| formula | symmetry | functional | result |
|---|---|---|---|
| MoKCsBr₆ | P312 | r2SCAN+U+rVV10 | electron eff. mass (ab plane) 4.8 m0; electron effective mass along the c axis 21 m0 |
| MgSr₂BaSe₄ | Cmcm | r2SCAN+rVV10 | electron effective mass m_e* along the a direction 0.29 m0; electron mass parallel to the b-axis 0.52 m0; electron effective mass along the c axis 0.72 m0 |
| CsRb5H6 | C2/m | r2SCAN+rVV10 | conduction-band effective mass at 10° from the normal to the (001) plane 0.45 m0; electron effective mass at 10° from the a axis 0.52 m0; electron mass parallel to the b-axis 0.56 m0 |
| SnK₂F₆ | P-3m1 | r2SCAN | electron eff. mass (ab plane) 0.69 m0; electron effective mass along the c axis 0.77 m0 |
| C₈H₁₅FN₆O₄S | P-1 | r2SCAN+rVV10 | electron effective mass at 2° from the a axis 2.1 m0; electron effective mass m_e* (13° off the b-axis) 24 m0 |
| ordered Mg₀.₅Zn₀.₅F₂ | Pnc2 | r2SCAN | electron effective mass along the c axis 0.51 m0; electron effective mass m_e* along the a direction 0.52 m0; electron mass parallel to the b-axis 0.54 m0 |
| UNa₃I₂Cl₆ | C2/m | r2SCAN+U | effective electron mass at 14° to the [10−1] direction 26 m0 |
| C₄H₅NO₃ | P2₁2₁2₁ | r2SCAN+rVV10 | electron effective mass along the c axis 12 m0 |